When ordered Cs0.5K0.5CaF3 [Cmmm] is calculated with r²SCAN0, the net spin moment is 0.00 μB/atom. We ran DFT (r2SCAN) on Rb3OBr [Pm-3m] and found that its average volume per atom is 32.9 A^3/atom. We ran DFT (r2SCAN) on K2PdP2 [Cmcm] and found that its formation energy per atom is -0.64 eV per atom. When MnBO3 [R-3] is calculated with DFT (r2SCAN) (remark: the magnetic order is undecided), the highest magnetic moment on any atom is 4.16 μB, the magnetization is 0.26 T and the energetic preference for ferromagnetism over the lowest-lying alternative ordering is -2 meV per magnetic atom. When Cs2TeO3 [P63] is calculated with DFT (PBE), the net spin moment is 0.00 μB/atom. When LaBTe3 [R32] is calculated with rev-vdW-DF2, the calculated energy band gap is 1.00 eV. We ran rev-vdW-DF2 on Sn2SF2 [Imm2] and found that its ρ_calc is 5.05 g/cm3 and its energy relative to competing phases is 120 meV atom⁻¹. We ran DFT (r2SCAN) on Y12Ni5Al2 [Imm2] and found that its average volume per atom is 24.7 A^3/atom. We ran DFT (r2SCAN) on ordered Sr0.5Ca0.5HfO3 [R3] and found that its r2SCAN electronic dielectric constant is 4.04. We ran DFT (PBE) on Ca3Cu2O4Br2 [I4/mmm] and found that its net spin moment is 0.00 μB/atom. We ran r²SCAN+U on LiSrFeF6 [P21/c] and found that its formation energy per atom is -3.31 eV per atom. We ran r²SCAN+D4 on SbCl5·H2O [P1] and found that its ρ_calc is 2.58 g/cm3 and its energy relative to competing phases is 118 meV atom⁻¹.